formula, space group, functional, remark, result
Au1 La2 Li1 O2 S2, "P-4m2, no. 115", RS-DDH, -, computed smallest direct gap 2.583 eV
Nb4ZnAlC2, P-6m2, PBEsol+DMFT, -, computed band gap 0.00 eV
Mg4Zn3O7, R3m, BLYP, -, formation energy -2.30 eV per atom
Cr1 N1 Sc3, "Pm-3m, no. 221", PBEsol+DMFT, not the ground state, largest lasting moment of a d shell in the paramagnet 4.393 μB; largest instantaneous moment of a d shell 4.478 μB